| crystal | symmetry | case | method | remark | result |
|---|---|---|---|---|---|
| HfTiFe3As2 | R3m | 2 + 2 superlattice | DFT (r2SCAN) | - | heat of formation -0.33 eV atom⁻¹ |
| monoclinic Ni6CuAu | No. 13 | SL with (m, n) = (2, 2) | DFT (r2SCAN) | doubtful: differences from other cells or methods may come from unequal k-meshes, smearings or other settings | maximum local spin moment 0.708 μ_B |
| tetragonal Pt2Co | No. 139 | - | DFT-LDA | - | total magnetic moment per atom 0.84 μ_B/atom |
| Ti2RuIr | Fm-3m | - | optB86b-vdW | doubtful: it includes the strain energy of another functional's geometry | heat of formation -0.79 eV atom⁻¹ |